{"formula": "molybdenum disilicide", "sg": "Pnma", "xc": "GGA-PBEsol", "E_form [eV per atom]": -0.57, "experimental value": "MoSi2 (phase not stated): formation enthalpy = -31.4 kcal/mol, or -0.454 eV/atom (298 K, listed as formation energy)"}
{"formula": "PbAg2SnS4", "sg": "Imma", "xc": "GGA-PBEsol", "E_form [eV per atom]": -0.29}